| compound | symmetry | method | result |
|---|---|---|---|
| DyPd2Ge2 | I4/mmm, #139 | r2SCAN meta-GGA | states at the Fermi level per eV per atom of its element (Dy 5d) 0.66; states at the Fermi level per eV per atom of its element (Pd 4d) 0.34; states at the Fermi level per eV per atom of its element (Ge 4s) 0.046; states at the Fermi level per eV per atom of its element (Ge 4p) 0.34 |
| CrCoP2 | Pmc21 | r2SCAN meta-GGA | elastic constant (C44) 148 GPa; elastic constant (C55) 137 GPa; elastic constant (C66) 122 GPa |